First-principles data

| formula | symmetry | case | theory | remark | result |
|---|---|---|---|---|---|
| orthorhombic Ag2Mg | Immm | -0.75% uniaxial strain along [001] | EAM (force field) | doubtful: it relaxed to a cell whose proportions differ from the given one's by over 8% | lowest optical phonon at the zone centre (negative if imaginary) 82.36 cm⁻¹ |
| orthorhombic Ni4Pd2PtFe | Pmm2 | - | EAM (force field) | - | lowest optical phonon at the zone centre (negative if imaginary) 102.1 cm⁻¹ |
| cubic cesium lead trichloride | Pm-3m | on the lattice of CsPbBr3 | DFT (PBE) | - | lowest optical phonon at the zone centre (negative if imaginary) -89.39 cm⁻¹ |
| rhombohedral Al2YLaO6 | R32 | - | DFT (PBE) | - | lowest optical phonon at the zone centre (negative if imaginary) -83.78 cm⁻¹; mean electronic relative permittivity 4.461; long-wavelength refractive index (mean over directions) 2.112; birefringence (extraordinary less ordinary index) -0.037 |
| cubic InAl3As4 | P-43m | on the lattice of InGa3As4 | r2SCAN+D4 | - | lowest optical phonon at the zone centre (negative if imaginary) 74.63 cm⁻¹ |
| tetragonal Na4H3F | P4/mmm | +1.5% shear strain between [110] and [001] | BLYP+D3(BJ) | - | lowest optical phonon at the zone centre (negative if imaginary) 113.8 cm⁻¹ |
| trigonal B3AlP3As | P3m1 | - | PET-MAD-S 1.6 (machine-learned potential) | - | lowest optical phonon at the zone centre (negative if imaginary) 97.15 cm⁻¹ |
| triclinic TiSi2GeO8 | P-1 | - | MACE-MPA-0 (machine-learned potential) | - | lowest optical phonon at the zone centre (negative if imaginary) 167.6 cm⁻¹ |